1. Pr2NiSiO6 (R-3): r²SCAN bulk modulus K 196 GPa
2. NaBiO2 (C2/c): r²SCAN+rVV10 formation energy per atom -1.52 eV per atom
3. BaAl2NF5 (Immm): r²SCAN formation energy per atom -3.02 eV per atom
4. LiAl2Br6Cl (P21): r²SCAN+rVV10 formation energy per atom -1.39 eV per atom
5. Li2TiGeO5 (P4/nmm): HSE magnetization M 0.00 Bohr magnetons per atom
6. SmAu4Tl2 (I4/mmm): r²SCAN formation energy per atom -0.25 eV per atom
7. VTcI6 (Fdd2): r²SCAN+rVV10 magnetization M 0.00 Bohr magnetons per atom
8. Co4Pt (P-3m1): r²SCAN volume per atom 11.9 Å3/atom
9. CaNi4In (F-43m), element: H: r²SCAN mean hydrogen binding energy in the H-filled host 0.46 eV
10. ordered Mg0.5Cd0.5N6 (I-4): r²SCAN magnetization M 0.00 Bohr magnetons per atom
11. Ac3AgSnS7 (P63): HSE volume per atom 25.7 Å3/atom
12. RbFeSe2 (I-4m2): HSE calculated energy gap 1.51 eV
13. TlCuHfS3 (Cmcm): r²SCAN+rVV10 modulus of rigidity (G) 32 GPa, E-modulus 79 GPa
14. Mn5P3 (Imm2): r²SCAN ρ 4.54 g/cm³, energy relative to competing phases 52 meV per atom, cohesion energy 3.79 eV per atom, DOS at E_F 0.35 per eV per atom
15. RbCu4Se4 (Cmmm): r²SCAN magnetization M 0.00 Bohr magnetons per atom
16. SeO2 (selenium dioxide) (Ama2): derived from diffusion Monte Carlo on cohesion (with LDA's fixed nodes, against r²SCAN+rVV10) decrease in E_coh on going to DMC 0.23 eV per atom
17. MgGe(BO3)2 (R-3): HSE calculated direct gap E_g^dir 6.75 eV
18. Li2CaSiSe4 (I-42m): HSE calculated energy gap 2.71 eV
19. BaCaPb (P-62m): r²SCAN formation energy per atom -0.74 eV per atom
20. ordered In0.2Al0.8P (C2): r²SCANh magnetization M 0.00 Bohr magnetons per atom
21. Pb(VO)2(PO4)2 (P21/c): r²SCAN+U (remark: the magnetic order is undecided) max. atomic moment 0.73 Bohr magnetons, saturation magnetization 0.12 T
22. GaTaO4 (gallium tantalate) (I41md): r²SCAN electronic dielectric permittivity ε_el (r2SCAN meta-GGA) 4.70
23. Li3NbO4 (lithium orthoniobate) (Pmn21): GGA-PBE magnetization M 0.00 Bohr magnetons per atom
24. CuZn2GaSe4 (I-4): HSE calculated energy gap 1.68 eV